| Formula | Symmetry | Case | Functional | Remark | Result |
|---|---|---|---|---|---|
| Si<sub>2</sub>Cl<sub>6</sub>* → SiCl<sub>2</sub>SiCl<sub>3</sub>* + Cl* on CoSi(100) (Co/Si-terminated) with 2.6 nm⁻² of preadsorbed acetylacetonate | - | 1.56 nm² cell, acac: acetylacetonate | RPBE//rev-vdW-DF2 | getting through the layer probably has a higher barrier; the reactant is unbound in this method, so this means little | intrinsic activation energy of the surface step, from the adsorbed reactant 2.18 eV |
| initially bare amorphous HfO<sub>2</sub>, then with 0.8 HCl per nm² added | - | recoil ejection of Cl from the surface, outward normal impulse on an outermost chlorine atom bound to 1 surface hafnium atom, 1.19 nm² simulation cell at 0 K | r2SCAN | a learned potential made the glass; on a coarse k-mesh that may miss the band edges | computed band gap E<sub>g</sub> of the slab prior to recoil 4.41 eV |
| bixbyite In2O3 | Ia-3 | Mg on In's site next to a vacancy of In, on the In site with 6 O neighbours at a mean 2.18 Å and the In site with 6 O neighbours at a mean 2.19 Å, net spin 3 μB at charge +1 and 2 μB at charge 0 | DD-r2SCAN | the same atoms are lower as another defect; such values missed their lab check | vertical emission energy for recombination of a conduction band electron with the defect in charge state +1 1.05 eV; E<sub>opt</sub> (vertical), electron photoionization to the conduction band from charge 0 3.17 eV |
| gaseous AlCpMe2 | - | name: (cyclopentadienyl)dimethylaluminium | binary-encounter-Bethe (BEB) theory on G0W0 levels//ωB97X-D3(BJ) | not checked against measurements | total electron ionization cross section at 10 eV 0.429 Å²; total electron ionization cross section at 12 eV 1.50 Å²; total electron ionization cross section at 15 eV 3.98 Å²; total electron ionization cross section at 20 eV 8.97 Å²; total electron ionization cross section at 30 eV 15.9 Å²; total electron ionization cross section at 50 eV 21.1 Å² |
| hydroxylated α-Al<sub>2</sub>O<sub>3</sub>(0001) slab carrying 15.3 bridging OH groups per square nanometre | - | reaction O-H* + Al2Me6 → O-Al2Me5* + CH4 (first ligand exchange), slab area 1.37 nm² per cell | HSE06-D3(BJ)//r2SCAN+rVV10 | - | computed pre-reaction bandgap of the thin slab with surface states included 5.60 eV; highest occupied level of the slab relative to the vacuum level before the reaction -6.36 eV; position of the initial slab's lowest empty electronic state relative to E<sub>vac</sub> -0.76 eV; computed electronic gap of the thin slab model with its surface states following the reaction and release of any volatile product 5.59 eV; highest occupied level of the slab relative to the vacuum level after the reaction and removal of any gaseous product -6.87 eV; lowest unoccupied eigenvalue of the final-state slab (E<sub>vac</sub> = 0, any gas-phase product removed) -1.28 eV |
| 4H-silicon carbide | - | complex of N on the C site and Mg on the Si site, 4H polytype, charge 0, spin 1/2, on the hexagonal site of C and the quasi-cubic site of Si, about C1 symmetry, nucleus: Si with 4 C at 1.85 to 1.89 Å, 1.85 Å from the atom with the most spin | DD-PBE0 on HSE06 geometries | - | integrated spin magnetization in the atom's Voronoi volume 0.002 electrons |
| a-InGaO (In:Ga = 1:2) | - | O atom (bonded to 2 In and 2 Ga at 1.91 to 2.17 Å), non-defective cell, melt-quench realization 4 | r2SCAN with semicore states | such values missed their lab check; a learned potential made the glass | NQCC C_Q for ¹⁷O -1.67 MHz |
| polar o-phase (Pca21) HfO<sub>2</sub> containing uncompensated O vacancies at a site concentration of 1.56% | - | (001) film, in-plane strain 0% (biaxial), Hf<sub>32</sub>O<sub>63</sub> cell, uniform P → −P via Pbcm, O ions crossing cation planes | LDA | the same calculation in r2SCAN+rVV10 missed its lab check; real films switch at far lower fields | forward intrinsic coercive field (maximum-slope estimate from the switching path) 18.9 MV/cm; E<sub>c</sub> (intrinsic, max. path slope, backward) 18.9 MV/cm |
| the reaction Cu(Me-amd)* → Cu(CH3NC(CH3)NCH2)* + H* on Al/Cu-terminated η2-CuAl(001) (axes b < c < a) | - | Me-amd: N,N'-dimethylacetamidinate | harmonic transition-state theory on rev-vdW-DF2 | this method missed its lab check on barriers; the barrier may be too low, as DFT didn't follow the whole path | lg(k<sub>fwd</sub>/s⁻¹) at 200 °C -1.8; lg(k<sub>fwd</sub>/s⁻¹) at 300 °C 0.8; lg(k<sub>fwd</sub>/s⁻¹) at 400 °C 2.6; log10 of the backward rate constant in site⁻¹ s⁻¹ at 300 °C and unit coverages 0.3; log10 γ at 300 °C, γ = reaction probability per gas-surface collision 0.0 |
| adjacent Nb-on-W and Cl-on-S substitution pair in suspended monolayer 2H-WS<sub>2</sub> | - | - | HSE06 | - | preferred charge state when the Fermi level lies at the middle of the band gap 0.00 e; only stable charge state 0.00 e |
| 2H-aluminum nitride | - | complex of Zr on the Al site and Sc on the Al site, charge 0, spin 1/2, about C1 symmetry, nucleus: Zr with 4 N at 2.04 to 2.12 Å, part of the defect and with the most spin | r2SCAN on HSE06 geometries | - | integrated spin magnetization in the atom's Voronoi volume 0.313 electrons |
| 2-atom Ni cluster on the β-Si<sub>3</sub>N<sub>4</sub>(10-10) surface with NH<sub>2</sub> and NH groups at 4.5 and 4.5 per nm², respectively | - | prior to any reaction with the substrate | r2SCAN+rVV10 | this method missed its lab check; may include a change of the surface itself; an atom lies within the surface; a lower flat form between the capping groups may have been missed; rests on an intact structure that is metastable against reacting with the surface | ΔE(upright or heaped − flat-lying) -0.14 eV |